Crystal & Symmetry & Functional & Average Bader volume of Li [Å³] & Average Bader volume of I [Å³] \\
\hline
I7Li & P-1, triclinic & r²SCAN+rVV10 & 4.3 & 46.4 \\